{"compound": "SrSnF6", "space_group": "R-3", "method": "SevenNet-l3i5 (machine-learned potential)", "atomic volume [Å3/atom]": 20.2}